Simulation summary

We ran HISS on PbFe<sub>4</sub>As<sub>10</sub>O<sub>22</sub> (No. 2) (+1% biaxial strain in the (001) plane, other dimensions held) (remark: not the ground state) and found that its maximum site-projected spin moment is 4.276 μB.
When ScAg3As2O8 (C2/m) (+2.4% biaxial strain in the (100) plane) is calculated with GGA-PBEsol (remark: doubtful), the harmonic average of the effective mass of holes over crystal directions is 3.077 m0.